As2Sb2SeTe5 [Pm], two-dimensional structure, 1-layer by PET-OMat-S+D3(BJ) (machine-learned potential) → cleavage energy 0.42 J m-2